Calculated properties

Q: What does MACE-MPA-0 (machine-learned potential) give for Ti substituting for Hg in stannite Cu2HgGeS4 (I-42m) (1 in 5)?
A: The substitution energy is -2.1 eV.